Simulation summary

At the PBEsol on HSE06 geometries level, Al on a lattice site paired with Au on a lattice site (Al_Si–Au_Si) in Si-I (charge +1, spin 1/2, about Cs symmetry, nucleus: Si with 3 Si at 2.34 to 2.36 Å and 1 Au at 2.42 Å, with the most spin) (remark: the isotropic part lacks core polarization) shows an isotropic ²⁹Si hyperfine coupling a of -38.3 MHz and an axial ²⁹Si hyperfine coupling b (A∥ = a + 2b) of -19.6 MHz.